compound & space group & case & functional & result \\
\hline
Mo6Nb5Hf & P4/mmm & - & isotropic Eliashberg theory in r²SCAN & isotropic Migdal–Eliashberg critical temperature 3.9 K \\
Mg6B2N & P-6m2 & spin-orbit: if heavy & isotropic Eliashberg theory in r²SCAN & isotropic Migdal–Eliashberg critical temperature 0.0 K \\
WV5Si2 & P-4m2 & - & isotropic Eliashberg theory in r²SCAN & isotropic Migdal–Eliashberg critical temperature 16.9 K \\
InHf6Sb & Pm-3 & spin-orbit: if heavy & Eliashberg theory (on r²SCAN's linear response, with PBEsol's spin-orbit correction) & isotropic Migdal–Eliashberg critical temperature 4.6 K; anisotropic Migdal–Eliashberg critical temperature T_c (r²SCAN, SOC-corrected where applicable) 5.0 K; λ 0.88; logarithmic average phonon frequency ω_log in r2SCAN, including any spin-orbit correction 9.0 meV; γ (r2SCAN, with SOC correction if any) 36.72 mJ/(mol K²); clean-limit London penetration depth (r2SCAN, with any spin-orbit correction) 75 nm \\
AlZr6O & R-3 & - & isotropic Eliashberg theory in r²SCAN & isotropic Migdal–Eliashberg critical temperature 2.6 K \\
ScNb4C4N & P4/nmm & - & isotropic Eliashberg theory in r²SCAN & isotropic Migdal–Eliashberg critical temperature 10.6 K \\
RhTc8Ge & Amm2 & - & isotropic Eliashberg theory in r²SCAN & isotropic Migdal–Eliashberg critical temperature 6.5 K \\
ZrNb8 & I4/mmm & - & isotropic Eliashberg theory in r²SCAN & isotropic Migdal–Eliashberg critical temperature 18.0 K \\